## Y4C3 in I-43d
DFT-HSE06 results
formation enthalpy: -0.38 eV/atom

## Mg3Y2CuAu in C2, C2-ordered
optB88-vdW results
remark: doubtful: it includes the strain energy of another functional's geometry
formation enthalpy: -0.34 eV/atom

## Ta2Ir2Al in P4/mbm
r2SCAN+rVV10 results
remark: doubtful: it includes the strain energy of another functional's geometry
formation enthalpy: -0.51 eV/atom

## BiSbSeTe2 in C2
DFT-r2SCAN results
remark: doubtful: it includes the strain energy of another functional's geometry
formation enthalpy: -0.12 eV/atom

## Zn2GeSiN4 in I-42m
PET-OMat-S (machine-learned potential) results
formation enthalpy: -0.48 eV/atom

## HfZr3TiO10 in R3m
DFT-HSE06 results
remark: doubtful: it includes the strain energy of another functional's geometry
formation enthalpy: -3.47 eV/atom

## Pd2GeSi in P21
DFT (LDA) results
remark: doubtful: it includes the strain energy of another functional's geometry
formation enthalpy: -0.40 eV/atom

## Sr3Fe2SnSe9 in P-3m1
DFT-r2SCAN results
remark: doubtful: it includes the strain energy of another functional's geometry
formation enthalpy: -0.82 eV/atom

## Li3TaS3Te in R3m
MACE-MPA-0 (machine-learned potential) results
formation enthalpy: -1.09 eV/atom

## Cs2LiRuC6N6 in Fm-3m
MACE-MPA-0 (machine-learned potential) results
formation enthalpy: -0.28 eV/atom

## WPtS3Te in P3m1
r2SCAN+rVV10 results
formation enthalpy: -0.39 eV/atom

## ordered HgSe0.8Te0.2 in R3m
DFT-r2SCAN results
formation enthalpy: -0.22 eV/atom

## rhombohedral Ni3C
SevenNet-l3i5 (machine-learned potential) results
formation enthalpy: 0.00 eV/atom
expt.: Ni3C (hexagonal, R-3c): formation enthalpy = 36 kJ/mol, or 0.0933 eV/atom (298 K)

## Ge2Si7C in R3m
DFT-r2SCAN results
formation enthalpy: 0.20 eV/atom

## Sr5PbS6 in P-31m
GAM results
formation enthalpy: -1.52 eV/atom

## NbSn2 in P6_422
DFT-PBEsol results
formation enthalpy: -0.19 eV/atom